First-principles data

| formula | system | functional | remark | result |
|---|---|---|---|---|
| amorphous InGaZnO₄ bearing 6.9 OH groups per square nanometer | surface Ga atom (bonded to 4 O; 2.0 Å below the surface's top heavy atom; one of 2 alike) | r2SCAN ΔSCF on r2SCAN+rVV10 geometries | its lab check passed, but had no case like this; one small patch, and a learned potential made the glass; the surface is metastable, as it has a lower form | Ga 2p3/2 CLS relative to the substrate component 0.18 eV; initial-state Ga 2p3/2 chemical shift referenced to the substrate signal -0.20 eV; final-state component of the Ga 2p3/2 CLS (referenced to the substrate line) 0.38 eV |
| clean GaN(101̄0) surface | surface Ga atom (bonded to 3 N, and to O of the adsorbate; 0.1 Å above the adsorbate-free surface's top heavy atom) beside reacted EtOH (split into C2H5O (on Ga) and H (on N)), surface concentration Γ = 1.01 nm⁻² | PBEsol ΔSCF on r2SCAN+rVV10 geometries | its lab check passed, but had no case like this; other products may be lower | Ga 2p3/2 CLS relative to the substrate component 0.16 eV |
| clean GaAs(110) surface | surface Ga atom (bonded to 3 As, and to N of the adsorbate; 0.4 Å below the adsorbate-free surface's top heavy atom) beside intact adsorbed pyridine, surface concentration Γ = 0.74 nm⁻² | r2SCAN ΔSCF on r2SCAN+rVV10 geometries | its lab check passed, but had no case like this | Ga 2p3/2 CLS relative to the substrate component 0.08 eV; initial-state Ga 2p3/2 chemical shift referenced to the substrate signal -0.23 eV; final-state component of the Ga 2p3/2 CLS (referenced to the substrate line) 0.31 eV |